Simulation summary

1. O vacancy with added 2 H near the interface of SiO2 on the polar faces of 4H-SiC, 5.0 Å into the amorphous SiO2 from interface 1, the Si face, (0001), of 4H-SiC against SiO2: TASK (remark: one site in one model; a metastable level in HSE06; the passivant doesn't stay bonded at the defect; the same calculation in HSE06 missed its lab check) transition level above valence band of 4H-SiC (+2/+1) 1.77 eV